{"formula": "thermal ALD of NbSi2 on Si-terminated NbSi2(10-12) using NbBr5 and then SiH2Cl2", "case": "doses: 10 Pa for 2 s then 100 Pa for 10 s, with 5 s purges", "xc": "a mean-field microkinetic model on RPBE//rev-vdW-DF2 (worse than guessing on published processes)", "remark": "this model missed its lab check; some by-products' volatility is assumed; saturation is unsure, as dense layers rebuild the surface; etching; that may be false, as this functional puts deposition too far uphill; the amount may depend on the film's assumed reach", "net Nb loading per cycle at T = 200 °C [atoms/nm²]": -4.0, "net Si loading per cycle at T = 200 °C [atoms/nm²]": -8.1, "net Nb loading per cycle at T = 300 °C [atoms/nm²]": -5.0, "net Si loading per cycle at T = 300 °C [atoms/nm²]": -10, "net Nb loading per cycle at T = 400 °C [atoms/nm²]": -5.0, "net Si loading per cycle at T = 400 °C [atoms/nm²]": -10}
{"formula": "loss of one H atom from adsorbed CH3NH2 to the Al/Ir-terminated IrAl(110) surface, leaving CH3NH* and H*", "xc": "rev-vdW-DF2", "remark": "not checked against measurements", "ΔE_rxn (species adsorbed separately) [eV]": -0.14}
{"formula": "Σ3 (112)[1-10] symmetric tilt grain boundary in fcc Au", "xc": "r²SCAN", "remark": "this method missed its lab check", "γGB [J/m2]": 0.202, "Vxs/A [Å]": 0.23}
{"formula": "isolated neutral Be–O diatomic system", "case": "lowest electronic state found, relative to the separate atoms", "xc": "scalar-relativistic CCSD(T)", "remark": "not checked against measurements; less sure, as one determinant describes the pair poorly", "interatomic potential energy U(r) at r = 0.07 Å [eV]": 4337.3, "interatomic potential energy U(r) at r = 0.1 Å [eV]": 2628.5, "interatomic potential energy U(r) at r = 0.125 Å [eV]": 1872.4}
{"formula": "a-HfO2 slab with 6.7 surface OH per nm²", "case": "reaction OH* + MeSH → SMe* + H2O (MeSH = methanethiol), 1.19 nm² cell, gas at 10 Pa", "xc": "transition-state theory on rev-vdW-DF2//r²SCAN+rVV10", "remark": "not checked against measurements; one patch of a glass that a learned potential made; the product isn't quite the equation's; with estimated vibrations", "Arrhenius activation energy for product desorption into the gas phase at 250 °C [eV]": 0.42, "log10 of the desorption rate constant of the gaseous product in s⁻¹ at 250 °C": 12.9}
{"formula": "gas-phase dissociation SiMe2(tBu) → SiMe2 + tBu", "xc": "r²SCAN-D4//ωB97X-D3(BJ)", "remark": "not checked against measurements", "bond strength (BDE, 0 K) [eV]": 2.30}
{"formula": "WSi2", "sg": "No. 139", "case": "C11b structure, in uniaxial strain normal to (110), lateral lattice held", "xc": "r²SCAN", "remark": "not checked against measurements; in r2SCAN an instability sets in before the peak", "ideal strength under uniaxial strain (first maximum of the true stress) [GPa]": 43.0, "ε_eng at peak tensile stress [%]": 21, "ideal-strength-to-longitudinal-modulus ratio (σ_ideal/M)": 0.085}
{"formula": "isolated neutral Hf–Os diatomic system", "case": "lowest electronic state found, relative to the separate atoms", "xc": "scalar-relativistic PBE0", "remark": "not checked against measurements; lacks spin-orbit coupling, which matters here", "interatomic potential energy U(r) at r = 1.8 Å [eV]": -2.407, "interatomic potential energy U(r) at r = 2 Å [eV]": -4.490}
{"formula": "the gas-phase dissociative ionization e⁻ + BCl3(OMe2) → BCl3⁺ + Me2O + 2 e⁻", "xc": "ωB97M-V//ωB97X-D3(BJ)", "remark": "not checked against measurements", "thermochemical reaction threshold ΔE(0 K) [eV]": 11.96}
{"formula": "HfB2", "sg": "No. 191", "case": "Cu diffusing by the vacancy mechanism, on Hf's site, paired with a vacancy of Hf", "xc": "r²SCAN", "Bader atomic charge of copper in the transition-state configuration [e]": 0.16, "magnetic moment of Cu at the transition state [Bohr magnetons]": 0.0, "saddle-point relaxation volume [Å^3]": 1.3, "minimum Cu-B distance at the transition state [Å]": 2.15, "minimum Cu-Hf distance at the transition state [Å]": 2.65}
{"formula": "amorphous InGaZnO4 of low density (5.24 g/cm³)", "case": "In atom (neighbours O at 2.10, 2.15, 2.18, 2.26 and 2.30 Å; H at 1.86 Å; nearest metal Ga at 3.00 Å; 1.86 Å from the defect) at interstitial H (charge -1; as H on metal; nearest metals In at 1.9 Å, In at 2.1 Å, Ga at 3.1 Å, Ga at 3.1 Å and Zn at 3.4 Å)", "xc": "r²SCAN", "remark": "such values missed their lab check, which had only other elements; a learned potential made the glass; usually not the lowest form at this charge", "nuclear quadrupole interaction constant C_Q(¹¹⁵In) [MHz]": 234, "asymmetry parameter of the nuclear quadrupole interaction": 0.12}
{"formula": "(2×1)-reconstructed Si(100) carrying one H on every dimer atom", "case": "etch step (*Si)2(*SiH)SiF + HF(g) + HF(g) → (*Si)(*SiH)SiF2 + *SiH + HF(g) (HF breaking the Si-Si back bond, with a second HF as the proton's relay), 1.18 nm² cell", "xc": "r²SCAN+rVV10", "remark": "this method missed its lab check on barriers", "energy barrier from the adsorbed state [eV]": 1.32, "ETS − E_separated reactants [eV]": 0.53, "reverse activation barrier relative to an intermediate [eV]": 1.73}
{"formula": "H/Ge(100)-(2×1) with H-Ge-Ge-H dimers", "case": "etch step (*Ge)2(*GeH)GeH + MeOH(g) → (*Ge)2(*GeH)Ge(OCH3) + H2(g) (MeOH replacing H), 1.28 nm² cell", "xc": "r²SCAN+rVV10", "Ge-O distance at the transition state (a bond that the reaction forms) [Å]": 2.04, "H-H distance at the transition state (a bond that the reaction forms) [Å]": 1.08, "scissile O–H bond length in the transition structure [Å]": 1.16, "scissile Ge–H bond length in the transition structure [Å]": 1.97, "transition-state imaginary frequency ν‡ (lower limit) [cm^-1]": 1214}
{"formula": "pristine Ta(110)", "case": "ordered monolayer of the thiol C4H10S (R-SH → RS* + ½ H2, R = butyl), 4.35 molecules per nm², 1 per cell", "xc": "rev-vdW-DF2", "remark": "this kind of calculation missed its lab check; such changes were mostly too negative", "ΔΦ [eV]": -2.43}
{"formula": "CHCCHCC(ads) → CHCCH(ads) + C2(ads) on Mo(110)", "xc": "rev-vdW-DF2", "remark": "not checked against measurements", "ΔE_rxn (species adsorbed separately) [eV]": -0.47}
{"formula": "the aqueous cleavage of the Si-Si bond of Si(SiH3)F2-SiH3 (a cluster model of silicon) by HF", "case": "3 further explicit waters, etchant at 1 mol/L, associative path", "xc": "r²SCAN-D4/SMD//B3LYP-D4", "remark": "this method missed its lab check; the change with temperature is unreliable", "common logarithm of the transition-state theory (TST) rate per bond per second in 1 molar etchant at 80 °C": 1.8}
{"formula": "Si replacing Al at the Σ7 (321) symmetric tilt boundary about [-111] in CsCl-type RuAl", "case": "one solute atom per 1.00 nm²", "xc": "PBEsol", "remark": "not checked against measurements", "ΔE_seg for the lowest-energy segregation site, bulk RuAl substitutional reference (negative = attractive) [eV]": -0.23}
{"formula": "amorphous MoO3 (a proxy for native Mo oxide) versus amorphous SiO2 at OH coverages of 4.1 and 4.1 nm⁻² respectively", "case": "initial uptake of HfI4 with no inhibitor, precursor at 10 Pa", "xc": "transition-state theory on HSE06-D3(BJ)//r²SCAN+rVV10 (no better than guessing on published processes)", "remark": "r2SCAN+rVV10 missed its lab check on sticking probabilities; first steps on ideal surfaces, not a film's selectivity; one patch of a glass that a learned potential made; the reference surface relaxed to a lower form; the slab has a lower form; this approach missed its lab check on selectivity", "log10 of the uptake rate on oxidised Mo over that on SiO2 at 150 °C": 0.0, "log10 of the uptake rate on oxidised Mo over that on SiO2 at 250 °C": 0.0, "log10 of the uptake rate on oxidised Mo over that on SiO2 at 350 °C": 0.0}
{"formula": "ZrF4 (β polymorph), (100) surface", "case": "reaction Zr(NH3)2* + 4 F* → Zr vacancy + ZrF4(NH3)2(g) at a top Zr atom (originally bonded to 6 F), 1.54 nm² cell", "xc": "r²SCAN+rVV10", "remark": "not checked against measurements", "desorption energy of the volatile etch product [eV]": 4.32}
{"formula": "non-crystalline In–Ga–Zn oxide with [In]:[Ga]:[Zn] = 2:1:2", "case": "O atom (bonded to 2 In, 1 Ga and 1 Zn; 3.00 Å from the defect) at interstitial H (charge +1; as a hydroxyl; nearest metals In at 2.6 Å, Zn at 2.7 Å, In at 2.7 Å, In at 2.7 Å and In at 2.8 Å)", "xc": "HSE06 on r²SCAN geometries", "remark": "such values missed their lab check; a learned potential made the glass", "C_Q (e²qQ/h) of ¹⁷O [MHz]": -1.83}
{"formula": "gaseous GeCl3(NMe2)", "case": "name: trichloro(dimethylamino)germane", "xc": "ωB97M-V//ωB97X-D3(BJ)", "energy change of the cation on relaxation from the neutral geometry [eV]": -0.66}
{"formula": "amorphous SiCN:H with a hydrogen content of 39 at.% (simulation cell Si36N22C28H54)", "case": "reaction Si-C + HF → Si-F + H-C of one molecule with one Si-C bond, at one 1.85 Å bond picked as typical, with the attacked Si bonded to 1 H, 1 N and 2 C, and the leaving C to 1 H and 3 Si at angles of 106°, 110° and 116° to the bond", "xc": "r²SCAN+rVV10", "remark": "not checked against measurements; the glass is a bond-switching model", "energy of the pre-reaction complex relative to the gas-phase molecule and the bare glass [eV]": -0.70}
{"formula": "adsorption layer of CH3O on the (210) facet of HfSi (silicon termination, cell edges b < c < a)", "case": "1.07 nm² cell", "xc": "optB88-vdW//rev-vdW-DF2", "remark": "not checked against measurements; the surface itself rearranges", "average formation energy ΔE_form per adsorbed species at 9.4 adsorbates/nm², with gaseous CH4, H2O and H2 as references [eV]": -0.03}
{"formula": "Zr5Al4", "sg": "P63/mcm", "case": "r2SCAN structure", "xc": "r²SCAN + SOC", "areal ballistic conductance for transport normal to the (0001) plane [×10¹⁵ S/m²]": 0.493, "areal ballistic conductance for transport normal to the (10-10) plane [×10¹⁵ S/m²]": 0.276, "areal ballistic conductance for transport normal to the (11-20) plane [×10¹⁵ S/m²]": 0.274, "areal ballistic conductance for transport normal to the (10-11) plane [×10¹⁵ S/m²]": 0.455}
{"formula": "YAG (Y3Al5O12)", "sg": "Ia-3d", "case": "interstitial As, in the growth that favours it most, with chemical potentials relative to the elements of 0 eV for As", "xc": "r²SCAN with HSE06 band edges", "remark": "a lower state may be missing; not checked against measurements", "formation energy at the VBM for charge state +2 [eV]": 1.22, "formation energy at the VBM for charge state +1 [eV]": 4.10, "formation energy at the VBM for charge state -1 [eV]": 12.98, "formation energy at the VBM for charge state -2 [eV]": 18.52}
{"formula": "beta-Ga2O3", "sg": "C2/m", "case": "vacancy of O next to a vacancy of O, on the O site with 3 Ga neighbours at a mean 1.91 Å and the O site with 3 Ga neighbours at a mean 1.87 Å, net spin 1 μB at charge +3 and 0 μB at charge +2, in a metastable form at charge +3", "xc": "DD-r²SCAN", "remark": "one charge is never the lowest (negative U); the pair isn't bound at some charges; such values missed their lab check", "vertical transition energy for radiative electron capture, initial charge state +3 [eV]": 2.27, "vertical electron photoionization energy of the defect in charge state +2 [eV]": 5.33}
{"formula": "HfN", "sg": "No. 225", "case": "interstitial Zn diffusion", "xc": "PBEsol on r²SCAN geometries", "remark": "not checked against measurements", "migration energy for three-dimensional diffusion [eV]": 2.54, "transition-state solution energy of Zn, highest saddle, vs. elemental bulk Zn [eV]": 10.97, "relative energy of the true interstitial configuration, referenced to the most stable configuration with the atom on a host site [eV]": 1.40, "interstitial migration energy Em along a path that never takes a substitutional site [eV]": 1.13}
{"formula": "w-AlN with 6.25% Zr and 2.08% compensating vacancies on the cation sublattice", "case": "(0001) film at +1% biaxial strain, one quasi-random Al44Zr3N48 cell, single domain", "xc": "r²SCAN+rVV10", "remark": "not checked against measurements", "C11 [GPa]": 353, "C12 [GPa]": 130, "C13 [GPa]": 111, "C33 [GPa]": 294, "C44 [GPa]": 118}
{"formula": "isolated neutral Ba–W diatomic system", "case": "lowest electronic state found, classical scattering by the repulsive part of the potential, W striking Ba at rest, by laboratory energy", "xc": "scalar-relativistic r²SCAN", "remark": "not checked against measurements", "Sn(E = 234 eV) [eV Å²]": 657, "Sn(E = 702 eV) [eV Å²]": 1290, "Sn(E = 2339 eV) [eV Å²]": 2490, "Sn(E = 7016 eV) [eV Å²]": 4200}
{"formula": "boron-doped wurtzite AlN (16.7% of cation sites)", "case": "(0001) film at 0% biaxial strain, one quasi-random Al40B8N48 cell", "xc": "r²SCAN", "remark": "the same calculation in r2SCAN+rVV10 missed its lab check", "electromechanical coupling factor kt² [%]": 3.3}
{"formula": "Ti(NH2)I on the mixed nitrogen/titanium-terminated TiN (100) surface", "xc": "optB88-vdW//rev-vdW-DF2", "remark": "the same calculation in rev-vdW-DF2 missed its lab check", "reaction energy to form it from solid titanium and gaseous HI, NH3 and H2 [eV]": -3.09}
{"formula": "h-BN", "sg": "No. 194", "case": "N(B) defect, at the measured lattice, charge 0", "xc": "r²SCAN", "remark": "such values missed their lab check, which had only other elements", "initial-state B 1s core-level shift (CLS) in binding energy vs. pristine bulk, mean over 6 atoms 2.5 Å from the defect centre [eV]": 0.20, "initial-state B 1s core-level shift (CLS) in binding energy vs. pristine bulk, mean over 2 atoms 3.3 Å from the defect centre [eV]": -0.08}